[LDA] Ga2Al2SbAs3 in R3m (remark: doubtful: it includes the strain energy of another functional's geometry): energy of formation = -0.32 eV per atom
[PBE+D4] Al4AsPSb2 in Pm: energy of formation = -0.28 eV per atom